First-principles data

formula; system; method; remark; r‡(Mo–N) for the reacting atoms [Å]; r‡(N–H) for the reacting atoms [Å]; r‡(Mo–Cl) for the reacting atoms [Å]; r‡(H–Cl) for the reacting atoms [Å]
amorphous Si₃N₄ film surface with NH₂ and NH site densities of 4.3 and 4.3 nm⁻², respectively; "reaction N-H* + MoO2Cl2 → N-MoO2Cl* + HCl at a full inhibitor layer of benzenethiol (bound by PhSH + NH2* → C6H5S* + NH3; 3.4 per nm²), 1.16 nm² cell"; r²SCAN+rVV10; "one patch of a glass that a learned potential made; the slab has a lower form"; 2.03; 1.46; 2.89; 1.46